First-principles data

MgSe2Zn (R3m) / r2SCAN meta-GGA / hole mass (harmonic mean over directions): 0.379 m_e
PbSeTeZn (R3m) / DFT-LDA / hole mass (harmonic mean over directions): 0.421 m_e
Br3CdCl3Cs2Pb (Pmmm) / DFT (PBEsol) / hole mass (harmonic mean over directions): 0.224 m_e
Cl8HfZr (P2) / r2SCAN meta-GGA (remark: doubtful) / hole mass (harmonic mean over directions): 2.050 m_e
CGa2S (R3m) / r2SCAN meta-GGA / hole mass (harmonic mean over directions): 0.295 m_e
HfO6Sr2Zr (P2_1/c) / DFT (PBE) (remark: doubtful) / hole mass (harmonic mean over directions): 4.937 m_e
Pb4SSe4Sn2Te (Amm2) / LAK (remark: doubtful: the gap is so narrow that the bands may be inverted) / hole mass (harmonic mean over directions): 0.116 m_e
Al2Ga4InN8Y (Cm) / RPBE / hole mass (harmonic mean over directions): 2.261 m_e
Al2O5Zr (Cmcm) / mBJ / hole mass (harmonic mean over directions): 1.465 m_e
Al2GaN6Sc2Y (C2) / r2SCAN meta-GGA / hole mass (harmonic mean over directions): 0.472 m_e / energy of mixing from YSc4GaN6 and YAl4GaN6 in the C2 structure: 58.99 meV/atom
monoclinic Cl3Cr / vdW-DF (remark: doubtful) / hole mass (harmonic mean over directions): 2.669 m_e
BaO6SrTiZr (Pmm2) / DFT (PBEsol) (remark: doubtful) / hole mass (harmonic mean over directions): 1.306 m_e
BaCaMo2O8 (I-4) / r2SCAN meta-GGA (remark: doubtful) / hole mass (harmonic mean over directions): 2.485 m_e
GeSb2Se2Te2 (R3m) / DFT (PBEsol) (remark: doubtful: the gap is so narrow that the bands may be inverted) / hole mass (harmonic mean over directions): 0.793 m_e
CdMg2Te4Zn (Pm) / rev-vdW-DF2 / hole mass (harmonic mean over directions): 0.358 m_e
Te2MoO9 (P-3m1) / DFT (PBE) (remark: doubtful: the gap is so narrow that the bands may be inverted) / hole mass (harmonic mean over directions): 1.281 m_e
AgCl5Cu2Li2 (C2/m) / DFT (PBE) / hole mass (harmonic mean over directions): 2.977 m_e / shear modulus (Hill average): 6.44 GPa / Young's modulus (Hill average): 17.29 GPa / highest zone-centre vibration of the computed cell: 386.7 cm⁻¹ / Poisson's ratio (Hill average): 0.341 / longitudinal speed of sound in a polycrystal: 2.861 km/s
Ga2TeSe (P-3m1), sheet, 2 layers / PBE+D4 / hole mass (harmonic mean over directions): 1.067 m_e
tetradymite-type Sb2SeTe2, sheet, 1L / RPBE+D3(BJ) (remark: doubtful) / hole mass (harmonic mean over directions): 0.217 m_e
S2W (P6_3/mmc), sheet, 4 ML / PBE+D3(BJ) / hole mass (harmonic mean over directions): 0.631 m_e
Sn2GeSi5 (Pm) / r2SCAN meta-GGA / hole mass (harmonic mean over directions): 0.149 m_e / energy of mixing from Sn3Si5 and Ge3Si5 in the Pm structure: 8.608 meV/atom
CdMg2Zn2Te5 (Pm) / DFT (PBEsol) / hole mass (harmonic mean over directions): 0.300 m_e / energy of mixing from CdZn4Te5 and CdMg4Te5 in the Cm structure: 11.41 meV/atom
BiSbSe2Te (R3m), sheet, 1L / PBEsol+D3(BJ) / hole mass (harmonic mean over directions): 0.411 m_e
F4NaRb3 (Pm-3m) / AM05 (remark: doubtful) / hole mass (harmonic mean over directions): 2.362 m_e
MoTe4W (Pmma) / DFT (PBEsol) (remark: doubtful) / hole mass (harmonic mean over directions): 1.330 m_e
In2N5Sc3 (Immm) / DFT (PBE) / hole mass (harmonic mean over directions): 0.450 m_e
HfTiS4 (Pc) / r2SCAN meta-GGA / hole mass (harmonic mean over directions): 0.415 m_e
Ge4SSeTe2 (Pm) / rev-vdW-DF2 / hole mass (harmonic mean over directions): 0.391 m_e
Pb6SSe5 (C2/m) / DFT (PBE) (remark: doubtful) / hole mass (harmonic mean over directions): 0.134 m_e
Ge2HfN8Si2Zr (Pm) / DFT (PBE) (remark: doubtful) / hole mass (harmonic mean over directions): 1.622 m_e
Ag2AlInTe4 (C2) / r2SCAN meta-GGA / hole mass (harmonic mean over directions): 0.257 m_e / energy of mixing from AgInTe2 and AgAlTe2 in the I-42d structure: 0.331 meV/atom
S3Se4Sn4Te (P3m1), sheet, 2 ML / r²SCAN+D3(BJ) / hole mass (harmonic mean over directions): 0.435 m_e